iron telluride Fe₂Te (P3̄m1), freestanding sheet, 1 monolayer by LDA (remark: doubtful) -> E_MCA (positive: easy axis, negative: easy plane) 0.172 meV per atom, MCA energy per film area (positive: easy axis, negative: easy plane) 1.280 mJ/m², atomic orbital magnetic moment (most magnetic element) 0.029 μ_B
nickel vanadium fluoride NiV₂F₁₂ (P1̄), neutral vacancy on the vanadium sublattice (v_V), 45-atom supercell by HSE06 (remark: doubtful) -> calculated max. energy gap near EF 1.625 eV